Within transition-state theory on r2SCAN+rVV10, the reaction Nb-O + HF → Nb-F + H-O of one molecule with one Nb-O bond in non-crystalline Nb2O5 (at one 1.9 Å bond picked as typical, with the attacked Nb bonded to 6 O, and the leaving O to 3 Nb at angles of 106° and 131° to the bond) (remark: not checked against measurements; a learned potential made the glass; other bonds change too; includes the molecule's move from another atom, where it may react more easily; the attacked bond doesn't fully break; no tunnelling or back reaction) is found to have a log10(A/s⁻¹) at 25 °C (ZPE term included in A) of 13.3, a log10(A/s⁻¹) at 400 °C (ZPE term included in A) of 12.8 and a log10(A/s⁻¹) at 900 °C (ZPE term included in A) of 12.6.
The reaction Ti-O + NH3 → Ti-NH2 + H-O of one molecule with one Ti-O bond in amorphous SrTiO3 (at one 1.78 Å bond picked as typical, with the attacked Ti bonded to 4 O, and the leaving O to 1 Ti and 3 Sr at angles of 99°, 108° and 133° to the bond) was studied in transition-state theory on r2SCAN+rVV10 (remark: not checked against measurements; a learned potential made the glass; other bonds change too; includes the molecule's move from another atom, where it may react more easily; the attacked bond doesn't fully break; no tunnelling or back reaction), where its log10(A/s⁻¹) at 25 °C (ZPE term included in A) equals 15.2, its log10(A/s⁻¹) at 400 °C (ZPE term included in A) equals 14.1 and its log10(A/s⁻¹) at 900 °C (ZPE term included in A) equals 13.8.